First-principles data

Within r²SCAN+rVV10, the reaction Hf* + 4 F* + Hacac(g) → Hf vacancy + HfF3(acac)(g) + HF(g) at a top Hf atom (originally bonded to 6 F; already out on the surface, 6.3 Å from its lattice site) on HfO2(-111) (monoclinic, fluorinated surface, 18.3 F/nm²) (on a reconstructed surface, cell area 1.31 nm²) (remark: this method missed its lab check on which materials etch; the surface has many rebuilt forms, and lower ones may exist; the surface is metastable, as it has a lower form) is found to have a net reaction energy per atom removed of 2.29 eV.
The reaction Zr* + 4 F* + C2H6(g) → Zr vacancy + ZrF3(C2H5)(g) + HF(g) at a top Zr atom (originally bonded to 6 F) on amorphous-phase ZrF4 (surface area of 1.39 nm² per cell) was studied in r²SCAN+rVV10 (remark: this method missed its lab check on which materials etch; one site of one small amorphous model), where its net reaction energy per atom removed equals 5.41 eV.
The etch reaction LaCl3(s) + 2 HCOOH(g) → LaCl(HCOO)2(g) + 2 HCl(g) of bulk crystalline LaCl3 in P63/m was studied in ωB97M-V//r²SCAN+rVV10 (remark: only r2SCAN+rVV10 has a lab check's verdict), where its net reaction energy per atom removed equals 3.37 eV.
The reaction Al* + 3 F* + 2 PMe3(g) → Al vacancy + AlF3(PMe3)2(g) at a top Al atom (originally bonded to 5 F) on α-AlF3(11-20) (1.39 nm² cell) was studied in RPBE//r²SCAN+rVV10 (remark: not checked against measurements), where its net reaction energy per atom removed equals 0.63 eV.
Within HSE06-D3(BJ)//r²SCAN+rVV10, the reaction Ga* + 3 F* + 2 HCOOH(g) → Ga vacancy + GaF(HCOO)2(g) + 2 HF(g) at a top Ga atom (originally bonded to 6 F) on GaF3(01-12) at its sixfold site (2.01 nm² cell) (remark: r2SCAN+rVV10 missed its lab check on which materials etch) is found to have a net reaction energy per atom removed of 3.57 eV.
Within ωB97M-V//r²SCAN+rVV10, the reaction Hf* + 4 F* + 4 Hhfac(g) → Hf vacancy + Hf(hfac)4(g) + 4 HF(g) at a top Hf atom (originally bonded to 6 F) on HfF4(-111) (1.78 nm² cell) (remark: r2SCAN+rVV10 missed its lab check on which materials etch) is found to have a net reaction energy per atom removed of 1.98 eV.
Within ωB97M-V//r²SCAN+rVV10, the reaction Mg* + 2 F* + 2 N2H4(g) → Mg vacancy + MgF2(N2H4)2(g) at a top Mg atom (originally bonded to 5 F) on MgF2 (110) surface (surface area of 1.58 nm² per cell) (remark: not checked against measurements) is found to have a net reaction energy per atom removed of 3.38 eV.